Q: What does r²SCAN+rVV10 give for H₂O₂ on p(2×1)-O/W(110), 0.5 ML O in threefold hollows (molecularly adsorbed at 0.88 per nm²) (remark: not checked against measurements; at best metastable, as a reacted form is lower in r2SCAN+rVV10)?
A: The adsorption energy (negative if bound) is -0.90 eV.

Task: estimate the vdW-DF2 result for pyridine adsorbed on Pt(111), with a quarter layer of O in fcc hollows (2×2) (molecularly adsorbed at 0.94 per nm²) (remark: not checked against measurements; at best metastable, as a reacted form is lower in r2SCAN+rVV10).
Answer: adsorption energy (negative if bound) -0.98 eV

Q: What does RPBE-D3//r²SCAN+rVV10 give for Hf(NMe2)4 adsorbed on AlN(0001), with OH on three in four of the top Al atoms and H2O on the rest (molecularly adsorbed at 1.00 per nm²) (remark: not checked against measurements; the slab has an unscreened polarization field; the surface is metastable, as it has a lower form; at best metastable, as a reacted form is lower in r2SCAN+rVV10)?
A: The adsorption energy (negative if bound) is -0.96 eV.

Q: What does r²SCAN+rVV10 give for NH2 adsorbed on β-Si3N4(10-10) with 4.5 NH2 and 4.5 NH per nm² (molecularly adsorbed at 0.76 per nm²) (remark: not checked against measurements)?
A: The adsorption energy (negative if bound) is -0.38 eV.

Task: estimate the optB88-vdW//rev-vdW-DF2 result for atomic I adsorbed on Ru(0001) precovered with 1.3 dmpd per nm² (1.59 nm² cell, dmpd: 2,4-dimethylpentadienyl) (remark: the same calculation in rev-vdW-DF2 missed its lab check on clean surfaces).
Answer: adsorption energy E_ads (negative = bound) -3.60 eV

Q: What does RPBE-D3//r²SCAN+rVV10 give for H2 adsorbed on bare rutile TiO2(110) (coverage 0.87 per nm², intact) (remark: depends on the slab's thickness)?
A: The adsorption energy (negative if bound) is -0.16 eV.

Task: estimate the r²SCAN+rVV10//rev-vdW-DF2 result for RhF₃ on Al/Rh-terminated RhAl(110) in the presence of preadsorbed chlorine (3.0 × 10¹⁴ atoms/cm²) (in-plane cell area 1.01 nm²) (remark: the same calculation in rev-vdW-DF2 missed its lab check on clean surfaces).
Answer: adsorption energy E_ads (negative = bound) -5.95 eV

Task: estimate the rev-vdW-DF2 result for Cl adatom on Si-terminated Mo₃Si(110) at an Si precoverage of 14.8 nm⁻² (in-plane cell area 1.35 nm²) (remark: this method missed its lab check on clean surfaces; the surface itself rearranges; the layer rearranges into a higher form than its reference, and a lower one may exist; the layer has a lower arrangement that the search missed).
Answer: adsorption energy E_ads (negative = bound) -3.43 eV and adsorption energy difference from the bare surface (positive if weaker) -0.08 eV

Task: estimate the r²SCAN+rVV10//rev-vdW-DF2 result for Cl-precovered Mo(110) (8.9 Cl per nm²) with adsorbed N₂O (in-plane cell area 1.12 nm²) (remark: the same calculation in rev-vdW-DF2 missed its lab check on clean surfaces; the layer rearranges into a higher form than its reference, and a lower one may exist; an adsorbed state may be short-lived).
Answer: adsorption energy E_ads (negative = bound) -1.25 eV

Q: What does optB88-vdW//rev-vdW-DF2 give for adsorbed O₂ on Si–Ti-terminated C54-TiSi₂(131) (lattice constants ordered a < b < c) (remark: the same calculation in rev-vdW-DF2 missed its lab check; some starts fell apart, so it may be short-lived)?
A: The adsorption energy E_ads (negative = bound) is -3.29 eV and the formation energy referenced to gas-phase H₂O and H₂ is 1.48 eV.

Task: estimate the optB88-vdW//rev-vdW-DF2 result for atomic I adsorbed on Al-terminated Ni2Al3(10-11) (remark: the same calculation in rev-vdW-DF2 missed its lab check).
Answer: adsorption energy E_ads (negative = bound) -3.36 eV and formation energy referenced to gas-phase HI and H₂ -2.29 eV

Task: estimate the RPBE//rev-vdW-DF2 result for SiH3Cl adsorbed on Si-terminated PtSi(011) (axes b < a < c) precovered with 4.4 PF3 per nm² (in-plane cell area 1.58 nm²) (remark: the same calculation in rev-vdW-DF2 missed its lab check on clean surfaces; the layer rearranges into a lower form than its reference; the search may have missed a lower arrangement of the layer).
Answer: adsorption energy E_ads (negative = bound) 0.18 eV and adsorption energy difference from the bare surface (positive if weaker) -0.01 eV

Task: estimate the r²SCAN+rVV10//rev-vdW-DF2 result for MoO2Br adsorbed on Mo/Si-terminated tetragonal MoSi2(110) (remark: the same calculation in rev-vdW-DF2 missed its lab check).
Answer: adsorption energy E_ads (negative = bound) -4.73 eV and formation energy w.r.t. Mo(s) + HBr(g) + H₂O(g) + H₂(g) -2.86 eV

Q: What does optB88-vdW//rev-vdW-DF2 give for Al(CH3CH(CH2)CH3)I2 adsorbed on Al/Cu-terminated θ-CuAl2(101) (remark: the same calculation in rev-vdW-DF2 missed its lab check; some starts fell apart, so it may be short-lived)?
A: The adsorption energy E_ads (negative = bound) is -1.99 eV and the formation energy w.r.t. Al(s) + CH₄(g) + HI(g) + H₂(g) is -1.61 eV.

Task: estimate the rev-vdW-DF2 result for Ni(CO)₄ on the Al-terminated (100) surface of NiAl (remark: this method missed its lab check; some starts fell apart, so it may be short-lived).
Answer: adsorption energy E_ads (negative = bound) -2.13 eV and formation energy w.r.t. Ni(s) + CH₄(g) + H₂O(g) + H₂(g) 6.03 eV

Task: estimate the vdW-DF2 result for CH₄ adsorbed on the bare W₂N(001) surface (tetragonal, β-Mo₂N structure) (molecularly adsorbed at 0.68 per nm²) (remark: the same calculation in r2SCAN+rVV10 missed its lab check; the surface is metastable, as it has a lower form).
Answer: adsorption energy (negative if bound) -0.14 eV

Task: estimate the HSE06-D3//r²SCAN+rVV10 result for Zr(NMe2)4 adsorbed on bare Cu2O(111) (coverage 0.81 per nm², intact) (remark: not checked against measurements).
Answer: adsorption energy (negative if bound) -4.36 eV

Task: estimate the ωB97M-V//r²SCAN+rVV10 result for Ru(EtCp)2 adsorbed on bare Ge(100), with buckled dimers (p(2×2)) (coverage 0.78 per nm², intact) (remark: the same calculation in r2SCAN+rVV10 missed its lab check; partly dissociated, with a bond stretched by over 18%).
Answer: adsorption energy (negative if bound) -0.99 eV

Q: What does r²SCAN+rVV10//rev-vdW-DF2 give for Ir(hfac)(CO)2 adsorbed on Ir(111) precovered with 23.0 B per nm² (1.61 nm² cell, hfac: hexafluoroacetylacetonate) (remark: the same calculation in rev-vdW-DF2 missed its lab check on clean surfaces; the surface itself rearranges; the layer rearranges into a higher form than its reference, and a lower one may exist; the layer has a lower arrangement that the search missed; the search may have missed a lower arrangement of the layer)?
A: The adsorption energy E_ads (negative = bound) is -4.19 eV and the adsorption energy difference from the bare surface (positive if weaker) is -0.57 eV.

Q: What does r²SCAN+rVV10//rev-vdW-DF2 give for CH₂CNH adsorbed on the Al/Cu-terminated (001) surface of η2-CuAl, indexed with b < c < a (remark: the same calculation in rev-vdW-DF2 missed its lab check)?
A: The adsorption energy E_ads (negative = bound) is -2.91 eV and the formation energy E_f with respect to gaseous CH₄, NH₃ and H₂ is 1.87 eV.

Task: estimate the HSE06-D3//r²SCAN+rVV10 result for SiMe3Cl adsorbed on amorphous Ta2O5 with 4.7 OH per nm² (molecularly adsorbed at 0.79 per nm²) (remark: not checked against measurements; one small patch, and a learned potential made the glass; the surface is metastable, as it has a lower form; at best metastable, as a reacted form is lower in r2SCAN+rVV10).
Answer: adsorption energy (negative if bound) -1.01 eV

Q: What does r²SCAN+rVV10//rev-vdW-DF2 give for SiCl₄ adsorbed on the CO-precovered Si-terminated CoSi₂(111) surface (3.6 CO/nm²) (in-plane cell area 1.12 nm²) (remark: the same calculation in rev-vdW-DF2 missed its lab check on clean surfaces)?
A: The adsorption energy E_ads (negative = bound) is -0.50 eV and the adsorption energy difference from the bare surface (positive if weaker) is -0.08 eV.

Task: estimate the RPA+rSE@PBEsol//r²SCAN+rVV10 result for the Mo(CO)₆/monoclinic HfO₂(001) adsorption system, bare surface (molecularly adsorbed at 0.95 per nm²) (remark: not checked against measurements; the surface is metastable, as it has a lower form; a bond of the surface opens).
Answer: adsorption energy (negative if bound) -2.09 eV

Task: estimate the r²SCAN+rVV10 result for ZrCl₄ on a bare zinc-blende-phase ZnS(110) slab (molecularly adsorbed at 0.82 per nm²) (remark: this method missed its lab check).
Answer: adsorption energy (negative if bound) -1.36 eV

Q: What does HSE06-D3//r²SCAN+rVV10 give for MeOH adsorbed on bare monoclinic ZrO2(001) (coverage 0.93 per nm², intact) (remark: the surface is metastable, as it has a lower form; at best metastable, as a reacted form is lower in r2SCAN+rVV10)?
A: The adsorption energy (negative if bound) is -1.61 eV.

Task: estimate the rev-vdW-DF2//r²SCAN+rVV10 result for WCl5 adsorbed on fluorinated bixbyite Y2O3(111), with 3.1 bridging F per nm² (coverage 0.52 per nm², intact) (remark: not checked against measurements).
Answer: adsorption energy (negative if bound) -2.97 eV

Task: estimate the HSE06-D3//r²SCAN+rVV10 result for MeOH adsorbed on GaN(0001), with three F for every four top Ga atoms (molecularly adsorbed at 0.95 per nm²) (remark: not checked against measurements; the slab has an unscreened polarization field; a bond of the surface opens).
Answer: adsorption energy (negative if bound) -2.00 eV

Task: estimate the r²SCAN+rVV10 result for SiMe2Cl2 adsorbed on Si(111), with one H on each top Si atom (coverage 0.87 per nm², intact) (remark: not checked against measurements).
Answer: adsorption energy (negative if bound) -0.27 eV

Task: estimate the RPBE//rev-vdW-DF2 result for SiH4 adsorbed on Si-terminated tetragonal WSi2(112) precovered with 14.5 O per nm² (1.24 nm² cell) (remark: the same calculation in rev-vdW-DF2 missed its lab check on clean surfaces; the surface itself rearranges; the layer has a lower arrangement that the search missed; may include a further rebuilding of the surface).
Answer: adsorption energy E_ads (negative = bound) 0.15 eV

Q: What does r²SCAN+rVV10//rev-vdW-DF2 give for the Cl adatom on Co/Si-terminated CoSi(100) at an initial H coverage of 15.4 nm⁻² (in-plane cell area 1.17 nm²) (remark: the same calculation in rev-vdW-DF2 missed its lab check on clean surfaces; the slab's lower magnetic state isn't used)?
A: The adsorption energy E_ads (negative = bound) is -2.99 eV and the adsorption energy difference from the bare surface (positive if weaker) is 0.55 eV.

Task: estimate the optB88-vdW//rev-vdW-DF2 result for an adsorbed I atom on the Al-terminated RuAl(100) surface precovered with 13.0 O atoms/nm² (in-plane cell area 1.07 nm²) (remark: the same calculation in rev-vdW-DF2 missed its lab check on clean surfaces; the surface itself rearranges; the layer rearranges into a lower form than its reference; the layer has a lower arrangement that the search missed; may include a further rebuilding of the surface).
Answer: adsorption energy E_ads (negative = bound) -2.54 eV

Task: estimate the RPBE//rev-vdW-DF2 result for Ni(CH2CHCH2)2 adsorbed on Ni/Si-terminated NiSi(111) precovered with 2.6 N(CH3)2 per nm² (1.16 nm² cell) (remark: the same calculation in rev-vdW-DF2 missed its lab check on clean surfaces; the layer rearranges into a higher form than its reference, and a lower one may exist).
Answer: adsorption energy E_ads (negative = bound) 0.75 eV